compound & system & theory & remark & result \\
\hline
reaction AlCl3* → AlCl2* + Cl* on Al-terminated γ-TiAl(110) precovered with 3.7 CH3CH(CH3)O per nm² & surface cell area 1.37 nm² & harmonic transition-state theory on optB88-vdW//rev-vdW-DF2 & the same calculation in rev-vdW-DF2 missed its lab check on clean surfaces' barriers; the layer rearranges into a higher form than its reference, and a lower one may exist; the search may have missed a lower arrangement of the layer; any barrier to entering the layer is left out; no saddle, as the path falls straight to the products; may be too fast, as any rise to the separated fragments isn't counted & log10 of the reactive sticking probability at 300 °C, assuming no blocking by the layer 0.0 \\
clean (001)-oriented monoclinic ZrO2 surface & surface Zr atom (bonded to 4 O, and to O of the adsorbate; 0.8 Å below the adsorbate-free surface's top heavy atom) beside reacted EtOH (split into C2H5O (on Zr) and H (on O)), surface concentration Γ = 0.93 nm⁻² & r2SCAN ΔSCF on r2SCAN+rVV10 geometries & its lab check passed, but had no case like this; the surface is metastable, as it has a lower form; other products may be lower; less sure for a transition metal in a compound & Zr 3d5/2 chemical shift referenced to the substrate's own Zr 3d5/2 line -0.35 eV; initial-state part of BE(Zr 3d5/2) − BE(substrate Zr 3d5/2) -0.62 eV; final-state contribution to the Zr 3d5/2 core-level shift relative to the substrate peak 0.27 eV \\